Simulation summary

## ZrN (space group Fm-3m), in biaxial tension in (100), equal strains in the plane, free along its normal
r2SCAN results
mean in-plane true stress (at 0.8% biaxial strain): 4.61 GPa
mean in-plane true stress (at 2% biaxial strain): 10.7 GPa
mean in-plane true stress (at 4% biaxial strain): 19.1 GPa
mean in-plane true stress (at 6% biaxial strain): 25.4 GPa
mean in-plane true stress (at 8% biaxial strain): 29.7 GPa